DFT (PBE) predicts that a (001) film of Sr1 Te1 (thickness ~13 Å, Ba replacing the outermost Sr atoms) has an EA of 2.46 eV.